According to r2SCAN, Hf₂Ti₃TaN₆ (C2/m, No. 12) has a reflectivity at 450 nm of 55 %, a reflectivity at 550 nm of 80 %, a reflectivity at 633 nm of 87 % and a reflectivity at 650 nm of 88 %.
According to r2SCAN, HfZrCu6 (Pmm2) has a formation enthalpy of -0.13 eV atom⁻¹.
According to r2SCAN, Ta3W2 (I4/mmm) has an average Bader volume per Ta atom of 15.7 Å³ and an average Bader volume per W atom of 19.1 Å³.
At the r²SCAN+rVV10 level, Rb2OsCl5F (I4mm) shows a separation of the two highest valence bands in the VBM spin channel of 0.48 eV.
According to r²SCAN+rVV10, La₈As₃Te₄Se (R3̄m, No. 166) has an average partial charge on lanthanum by Bader partitioning of 1.56 e, an average partial charge on arsenic by Bader partitioning of -1.84 e, an average partial charge on tellurium by Bader partitioning of -1.37 e and an average partial charge on selenium by Bader partitioning of -1.51 e.
According to r2SCAN, HfZrS₃ (C2/m, No. 12) has a second-order elastic constant C46 of 17.7 GPa.
At the r2SCAN level, W2MoMn5B2 (P4/mbm) shows a resistivity–mean free path product along the worst axis of 31.5 ×10⁻¹⁶ Ω m².
According to HSE06, CoNiIr (Imm2, No. 44) has a calculated bandgap energy of 0.00 eV.
According to r2SCAN, Ca₂LaGaN (P4/mmm, No. 123) has a N_3d(EF) of Ca in states/(eV·Ca atom) of 0.32, a N_5d(EF) of La in states/(eV·La atom) of 0.90, a N_4f(EF) of La in states/(eV·La atom) of 0.059, a N_4s(EF) of Ga in states/(eV·Ga atom) of 0.022, a N_4p(EF) of Ga in states/(eV·Ga atom) of 1.76 and a N_2p(EF) of N in states/(eV·N atom) of 0.043.
According to r2SCAN, Zr₂NiSi₂ (C2/m, No. 12) has a mean interband ε″ (800–2500 nm) of 28.
According to r²SCAN+rVV10, Cs2TlMg2Br7 (I4/mmm) has an electron effective mass mn* (density of states) of 0.55 m_e, an effective density of states in the conduction band at 300 K of 1e+19 cm⁻³, an energy of the next conduction band above the lowest one of 0.29 eV, a hole effective mass mp* of 4.0 m_e, a mdh* of 9.9 m_e and a VB effective density of states at 300 K of 7.9e+20 cm⁻³.
At the r2SCAN level, La₃BiSn₄O₁₄ (R3̄m, No. 166) shows an average partial charge on lanthanum by Bader partitioning of 2.18 e, an average partial charge on bismuth by Bader partitioning of 1.97 e, an average partial charge on tin by Bader partitioning of 2.57 e and an average partial charge on oxygen by Bader partitioning of -1.34 e.
According to r2SCAN, Ca2Mg3Ga (Cm) has a formation enthalpy of -0.19 eV atom⁻¹.
At the r2SCAN level, Co3InC (Pm-3m) shows a Co–C nearest-neighbor distance of 1.91 Å and a Co–In nearest-neighbor distance of 2.71 Å.
At the r2SCAN level, Mg2Rh5SiB2 (P4/mbm) shows a bare Drude plasma energy of 2.99 eV, a minimum Drude plasma frequency over polarization directions of 2.64 eV, a lowest volume plasmon energy Ep of 20.75 eV, a total solar absorptance of an opaque surface of 48 %, a visible light transmittance of a 10 nm film of 28 % and a width of the photon-energy range with hyperbolic dispersion of 0.00 eV.
According to r2SCAN, MgNi2Ga2 (P-3m1) has a modulus of the gallium nuclear quadrupole coupling e²Qq/h of 40.3 MHz and a highest NQR transition frequency for Ga of 20.2 MHz.